Calculated properties

Within r2SCAN+D3(BJ)-ATM, In₃GaP₂Sb₂ (R3m) is found to have a density of states within about 0.2 eV of the Fermi level of 0.023 states/eV per atom. Within PBEsol+D3(BJ), the (100) calcium peroxide surface (Pna2₁) (7.0 Å film) is found to have an electron affinity of 1.2 eV.